Computed values

1. SiS2-type beryllium bromide, uniaxial [001] strain of -1.2%: PET-OMat-S+D3(BJ) (machine-learned potential) strain energy 0.511 meV atom⁻¹, uniaxial stress (tension positive) -0.538 GPa
2. α-germanium telluride (R3m), -0.8% (11-20) biaxial strain: DFT (PBEsol) strain energy 1.171 meV atom⁻¹, mean biaxial stress (tension positive) -0.839 GPa
3. Ga4Ti5 (P6_3/mcm), -2.4% (0001) biaxial strain, out-of-plane dimension fixed: PET-MAD-S 1.6 (machine-learned potential) strain energy 17.30 meV atom⁻¹, mean biaxial stress (tension positive) -7.671 GPa
4. tetragonal germanium dioxide, uniaxial [100] strain of +0.8%: PET-MAD-S 1.6 (machine-learned potential) strain energy 0.425 meV atom⁻¹, uniaxial stress (tension positive) 1.779 GPa
5. ZnCd4O5 (R-3m), +0.8% (0001) biaxial strain: PET-OMAD-S (machine-learned potential) strain energy 1.012 meV atom⁻¹, mean biaxial stress (tension positive) 1.637 GPa
6. berlinite (aluminum phosphate) (P3_121), +0.8% (0001) biaxial strain: CHGNet 0.3.0+D3(BJ) (machine-learned potential) strain energy 0.230 meV atom⁻¹, mean biaxial stress (tension positive) 0.353 GPa
7. SnGe2SiO8 (P-1), +2% biaxial strain in the (001) plane, other dimensions held: DFT (PBEsol) strain energy 11.68 meV atom⁻¹, mean biaxial stress (tension positive) 9.166 GPa
8. trimolybdenum phosphide (I-42m), uniaxial [100] strain of +0.8%: MACE-MPA-0 (machine-learned potential) strain energy 0.400 meV atom⁻¹, uniaxial stress (tension positive) 1.113 GPa
9. Cd5Sn (R32), +1% biaxial strain in the (0001) plane: PET-OMat-S (machine-learned potential) strain energy 0.755 meV atom⁻¹, mean biaxial stress (tension positive) 0.446 GPa
10. CuCo (P-6m2), uniaxial [11-20] strain of -1.6%: PET-OMat-S (machine-learned potential) strain energy 2.041 meV atom⁻¹, uniaxial stress (tension positive) -3.661 GPa
11. PtSn3Se8 (P-3m1), +1.6% (0001) biaxial strain: rev-vdW-DF2 strain energy 4.323 meV atom⁻¹, mean biaxial stress (tension positive) 1.722 GPa
12. Au2MnLa (P4/mmm), +2% (001) biaxial strain: PET-OMat-S (machine-learned potential) strain energy 3.779 meV atom⁻¹, mean biaxial stress (tension positive) 1.404 GPa
13. Sn2HgAu9 (C2), +1% (001) biaxial strain: DFT (PBE) (remark: doubtful) strain energy 1.130 meV atom⁻¹
14. Sn2CuAg5 (Pm), +1% (001) biaxial strain: PET-OMat-S (machine-learned potential) strain energy 0.489 meV atom⁻¹, mean biaxial stress (tension positive) 0.310 GPa
15. PtZrS4, two-dimensional (2D) nanosheet, uniaxial strain of +0.8% parallel to the shortest primitive vector: PET-OMat-S+D3(BJ) (machine-learned potential) strain energy 0.569 meV atom⁻¹, uniaxial membrane stress (negative in compression) 0.667 N/m
16. AlB2P3 (P3m1), uniaxial [0001] strain of +1%: PET-OMAD-S (machine-learned potential) strain energy 1.220 meV atom⁻¹, uniaxial stress (tension positive) 2.679 GPa
17. VTaCSi (R3m), +2.25% (0001) biaxial strain, out-of-plane dimension fixed: MACE-MPA-0 (machine-learned potential) strain energy 16.10 meV atom⁻¹, mean biaxial stress (tension positive) 8.524 GPa
18. NiAs-type barium oxide (P6_3/mmc), uniaxial [1-100] strain of -2.4%: SevenNet-l3i5+D3(BJ) (machine-learned potential) strain energy 2.989 meV atom⁻¹, uniaxial stress (tension positive) -1.872 GPa
19. WSeTe, two-dimensional (2D) nanosheet, biaxial in-plane strain ε = +0.5%: Stillinger-Weber (force field) strain energy 0.657 meV atom⁻¹, average in-plane stress σ2D (+ tensile, − compressive) 0.619 N/m
20. lithium gallate (P4/mmm), uniaxial [001] strain of -1.6%: SevenNet-l3i5+D3(BJ) (machine-learned potential) strain energy 3.204 meV atom⁻¹, uniaxial stress (tension positive) -7.807 GPa
21. ZnCdSeS (Pmm2), -3% (001) biaxial strain, out-of-plane dimension fixed: LDA+U strain energy 20.03 meV atom⁻¹, mean biaxial stress (tension positive) -5.028 GPa
22. zinc-blende InP (F-43m), -1% uniaxial strain along [110]: SevenNet-0+D3(BJ) (machine-learned potential) strain energy 0.603 meV atom⁻¹, uniaxial stress (tension positive) -0.756 GPa
23. Zn3CdSe2Te2 (Pm), +2.4% (001) biaxial strain, out-of-plane dimension fixed: Stillinger-Weber (force field) strain energy 13.46 meV atom⁻¹, mean biaxial stress (tension positive) 3.175 GPa
24. FeBr2, sheet, +3% biaxial strain in its plane: MACE-MPA-0 (machine-learned potential) strain energy 9.166 meV atom⁻¹, average in-plane stress σ2D (+ tensile, − compressive) 1.115 N/m